Simulation summary

Q: What does DFT (PBEsol) give for TiGeO4 (space group Cmmm) (on the lattice of ZrGeO4) (remark: doubtful)?
A: The average electronic part of the relative permittivity is 6.674 and the orientationally averaged refractive index in the long-wavelength limit is 2.583.

Q: What does DFT (PBEsol) give for orthorhombic Ba2ScNbO6 (space group Amm2, orthorhombic) ((010) plane strained biaxially by -4.5%, remaining dimensions unchanged) (remark: doubtful)?
A: The average electronic part of the relative permittivity is 5.417 and the orientationally averaged refractive index in the long-wavelength limit is 2.328.

Q: What does r2SCAN+D3(BJ)-ATM give for tetragonal Zr2Pt2GaBi (space group I-42d, tetragonal) (remark: doubtful)?
A: The average electronic part of the relative permittivity is 17.56 and the orientationally averaged refractive index in the long-wavelength limit is 4.191.

Task: estimate the HLE16 result for tetragonal Rb2HgSnSe4 (space group I-42m, tetragonal).
Answer: average electronic part of the relative permittivity 4.686 and orientationally averaged refractive index in the long-wavelength limit 2.165

Task: estimate the DFT (PBEsol) result for BeHgGeSe4 (space group I-4) (remark: doubtful).
Answer: average electronic part of the relative permittivity 10.02 and orientationally averaged refractive index in the long-wavelength limit 3.165

Task: estimate the DFT (PBEsol) result for YGeNO2 (space group I212121) (remark: doubtful).
Answer: average electronic part of the relative permittivity 6.114 and orientationally averaged refractive index in the long-wavelength limit 2.473

Task: estimate the DFT (PBEsol) result for GaAl5As6 (space group Pmm2) (at 1 GPa) (remark: doubtful).
Answer: average electronic part of the relative permittivity 10.08 and orientationally averaged refractive index in the long-wavelength limit 3.174

Task: estimate the DFT (PBEsol) result for cubic Cd3ZnSe4 (space group P-43m, cubic) (cell parameters taken from Cd3ZnS4) (remark: doubtful).
Answer: average electronic part of the relative permittivity 7.681 and orientationally averaged refractive index in the long-wavelength limit 2.771

Q: What does DFT (PBEsol) give for RbMgAuTe2 (space group I-4m2) (remark: doubtful)?
A: The average electronic part of the relative permittivity is 8.312 and the orientationally averaged refractive index in the long-wavelength limit is 2.883.

Task: estimate the DFT (PBEsol) result for cubic NbIrSi (space group F-43m, cubic) (remark: doubtful).
Answer: average electronic part of the relative permittivity 21.41 and orientationally averaged refractive index in the long-wavelength limit 4.627

Task: estimate the DFT (PBEsol) result for Mg3Zn3Se5Te (space group P3m1) (remark: doubtful).
Answer: average electronic part of the relative permittivity 6.355 and orientationally averaged refractive index in the long-wavelength limit 2.521

Q: What does N12 give for ZnInPTe (space group R3m) (remark: doubtful)?
A: The average electronic part of the relative permittivity is 9.966 and the orientationally averaged refractive index in the long-wavelength limit is 3.157.